Simulation summary

compound; space group; functional; enthalpy of formation [eV atom⁻¹]; measured
hexagonal sodium tetrathioarsenate; P63mc; r2SCAN; -0.85; -
orthorhombic Ho2AlSi2; Immm; r2SCAN; -0.77; -
orthorhombic LaNi5Sb3; Cmcm; r2SCAN; -0.42; -
tetragonal Ir3ZnGa2; P4/mmm; r2SCAN; -0.42; -
trigonal Lu4SnCN2; P3m1; r2SCAN; -1.33; -
rhombohedral MgBeN; R-3m; r2SCAN+rVV10; -0.93; -
orthorhombic lithium sulfocyanate; Amm2; r2SCAN+rVV10; -0.25; -
tetragonal Au2Zn2Sn; I4/mmm; r2SCAN; -0.13; -
tetragonal TaW4SiB2; I4/mcm; r2SCAN; -0.36; -
elpasolite Cs2KInF6; Fm-3m; r2SCAN; -3.02; -
rhombohedral Al3VO7; R3; r2SCAN; -3.00; -
monoclinic Li3LuF6; C2; r2SCAN+rVV10; -3.60; -
tetragonal CaBeAl3; I4mm; r2SCAN; -0.23; -
tetragonal Be4PbAs3; P4/mmm; r2SCAN; -0.05; -
hexagonal Pr3TiSb5; P63/mcm; r2SCAN+rVV10; -1.09; -
rhombohedral RbNa2Au3P2; R-3m; r2SCAN+rVV10; -0.48; -
tetragonal MnFeAs; P4/nmm; r2SCAN; -0.29; -
cubic dicesium cerium hexachloride; Fm-3m; r2SCAN+rVV10; -2.42; Cs2CeCl6 (phase not stated): formation enthalpy = -1974.1 kJ/mol (298 K)
Th2CuSi3; P-6m2; PBEsol; -0.74; -
filled skutterudite LaOs4P12; Im-3; r2SCAN; -0.71; -
orthorhombic InAlSiO4; Pna21; r2SCANh; -2.69; -
hexagonal Mg2Ti3CoBi3; P63/mcm; r2SCAN+rVV10; -0.08; -
Rh2FeGa; Fm-3m; r2SCAN; -0.55; -
hexagonal YAu2Al; P63/mmc; PBE; -0.78; -
PbBi2Si2O8; R-3m; r2SCAN+rVV10; -2.06; -
Y3Ru2Ge3; Cmcm; r2SCAN; -0.85; -
tetragonal Sc5Pt2Bi; I4/mcm; r2SCAN; -0.96; -
Nb3Te4; P63/m; r2SCAN+rVV10; -0.56; -
monoclinic Na2LiCu3N2; C2/m; r2SCAN; -0.14; -
rhombohedral TaBC2; R-3m; r2SCAN; 0.17; -
tetragonal strontium thioaluminate; I422; r2SCAN; -1.68; -
rhombohedral BaNb2V2O10; R-3m; r2SCAN; -2.21; -